trigonal Cd3Se5TeZn3 in P3m1 by M05-2X → computed band gap 3.78 eV